DD-RSH-CAM predicts that the point defect Si_Ga in Ga7AlAs8 (#216) (an ordered alloy, on the 4a site with 4 As neighbours at a mean 2.46 Å) (remark: spin-orbit coupling matters here, and is left out; a less sure level; may be too deep; this method missed its lab check) has a transition level above valence band (+1/0) of 1.66 eV and a transition level below conduction band (+1/0) of 0.05 eV. HSE06 predicts that Ta on Mg's site in Mg3CdTe4 (P-43m) (an ordered alloy) (remark: spin-orbit coupling matters here, and is left out; less sure for a partly filled d or f shell; a charge may not be stable; the host's gap may be too narrow) has a transition level above valence band (+3/+2) of 0.20 eV, a transition level below conduction band (+3/+2) of 2.55 eV, a transition level above valence band (0/-1) of 2.66 eV and a transition level below conduction band (0/-1) of 0.09 eV. HSE06 predicts that the point defect Cu_Zr in ZrSiO4 (#141) (remark: less sure for a partly filled d or f shell; the host's gap may be too narrow; this method missed its lab check) has a transition level above valence band (+1/-1) of 1.06 eV, a transition level below conduction band (+1/-1) of 5.40 eV, a transition level above valence band (-1/-2) of 1.46 eV, a transition level below conduction band (-1/-2) of 5.00 eV, a transition level above valence band (-2/-3) of 4.95 eV and a transition level below conduction band (-2/-3) of 1.51 eV. r2SCAN with HSE06 band edges predicts that the point defect P_Zn in zinc-blende ZnS (remark: a charge may not be stable; the host's gap may be too narrow) has a transition level above valence band (-1/-2) of 3.14 eV and a transition level below conduction band (-1/-2) of 0.23 eV. HISS predicts that the (Va_Si–Mg_Si) defect complex in 4H-SiC (#186) (on the quasi-cubic site of Si and the quasi-cubic site of Si, net spin 0 μB at charge 0 and 1 μB at charge -1, in a metastable form at charge -1) (remark: the same atoms are lower as another defect; the spin is unsure; may be a broken-symmetry spin state; this method missed its lab check) has a transition level above valence band (0/-1) of 2.06 eV and a transition level below conduction band (0/-1) of 1.62 eV. DD-r2SCAN predicts that C on Si's site next to interstitial Co in diamond cubic Si (Fd-3m) (net spin 2 μB at charge +1 and 1 μB at charge 0) (remark: the pair isn't bound at some charges) has a transition level above valence band (+1/0) of 0.39 eV and a transition level below conduction band (+1/0) of 0.76 eV. HSE06 gives the point defect Ag_Y in rhombohedral YOF (remark: less sure for a partly filled d or f shell; the carriers may be the host's own; a charge may not be stable; the host's gap may be too narrow) a transition level above valence band (+2/0) of 1.30 eV and a transition level below conduction band (+2/0) of 5.34 eV. r²SCAN gives the (N_O–Hf_Ga) defect complex in monoclinic Ga2O3 (in its lowest form at each charge) (remark: the pair may not be bound; not checked against measurements) a transition level above valence band (+2/+1) of 0.28 eV, a pressure coefficient of the transition level's height above the valence band (+2/+1) of -5 meV/GPa and a pressure coefficient of the transition level's depth below the conduction band (+2/+1) of 50 meV/GPa. HSEsol gives the (Mg_Al–Ge_Al) defect complex in α-Al2O3 (#167) (in its lowest form at each charge) (remark: the pair may not be bound; its two charges lie on unlike sites or axes; not checked against measurements) a transition level above valence band (0/-2) of 6.24 eV, a pressure coefficient of the transition level's height above the valence band (0/-2) of 36 meV/GPa and a pressure coefficient of the transition level's depth below the conduction band (0/-2) of 13 meV/GPa. r2SCAN with HSE06 band edges gives the point defect Ta_Zn in MgZn7Se8 (#216) (an ordered alloy, on the 4b site with 4 Se neighbours at a mean 2.47 Å) (remark: spin-orbit coupling matters here, and is left out; less sure for a partly filled d or f shell; the host's gap may be too narrow) a transition level above valence band (+2/+1) of 0.93 eV and a transition level below conduction band (+2/+1) of 1.56 eV. HSE06 gives the (Va_O–C_O) defect complex in monoclinic HfO2 (#14) (on the O site with 4 Hf neighbours at a mean 2.20 Å and the O site with 3 Hf neighbours at a mean 2.08 Å, net spin 0 μB at charge 0 and 1 μB at charge -1) a transition level above valence band (0/-1) of 4.55 eV and a transition level below conduction band (0/-1) of 1.17 eV. HSE06 predicts that the point defect Pd_Ti in rutile TiO2 (#136) (net spin 2 μB at charge +2 and 1 μB at charge +1) (remark: the same atoms are lower as another defect; depends on the cell's size; the host itself traps this carrier about as well) has a transition level above valence band (+2/+1) of 0.35 eV and a transition level below conduction band (+2/+1) of 3.07 eV. r²SCAN predicts that O at an interstitial site in amorphous In-Ga-Zn oxide (In:Ga:Zn = 2:1:2 at. ratio) (at a site where it rests at charge 0 as a peroxide ion, with O bonded to Ga at 1.88 Å, In at 2.24 Å, and O bonded to In at 2.19 Å, In at 2.24 Å) (remark: a learned potential made the glass; not checked against measurements, and a related check on crystals missed; one site in one model; includes a lasting rearrangement of the glass) has a transition level above valence band (0/-2) of 0.45 eV. HSE06 predicts that the (S_O–F_O) defect complex in alpha-quartz SiO2 (#154) (net spin 1 μB at charge 0 and 0 μB at charge -1, in a metastable form at charge -1) (remark: one charge is never the lowest (negative U)) has a transition level above valence band (0/-1) of 5.66 eV and a transition level below conduction band (0/-1) of 2.16 eV. DD-RSH-CAM predicts that the point defect Ir_Mg in MgZnSe2 (#115) (an ordered alloy) (remark: spin-orbit coupling matters here, and is left out; less sure for a partly filled d or f shell; a charge may not be stable) has a transition level above valence band (+3/+2) of 0.02 eV and a transition level below conduction band (+3/+2) of 3.73 eV. HSE06 on r2SCAN geometries predicts that an interstitial Ca impurity in hydrogenated silicon carbonitride dielectric (amorphous SiCN:H, [H] = 21 at.%) (mean over cells' lowest sites) (remark: not checked against measurements; the glass is a bond-switching model; the guest binds to a flaw of the glass in some cells; a charge between them is left out, as it didn't stay on the guest) has a transition level above valence band (+2/0) of 1.30 eV.